[r2SCAN] reduced-density amorphous InGaZnO4 (ρ = 5.53 g cm⁻³), O atom (bonded to 1 In, 1 Ga and 1 Zn; 3.95 Å from the defect) at an O vacancy holding one H (charge -1; as H on metal; the missing O was bonded to 3 In and 1 Ga; nearest metals Zn at 1.4 Å, In at 1.8 Å, In at 2.3 Å, Ga at 3.0 Å and Ga at 3.5 Å) (remark: not checked against measurements; a learned potential made the glass; metals trap two of the electrons, and in HSE06 such forms are almost never as stable as charge +1; includes a lasting rearrangement of the glass; without the cell's charged background, about 0.2 eV higher per unit of positive charge; with the core hole its sign may differ): O 1s binding energy shift in the initial-state approximation, relative to the O mean in the pristine film = 0.20 eV, O 1s binding energy shift without final-state effects, relative to the same atom in the absence of the defect = 0.32 eV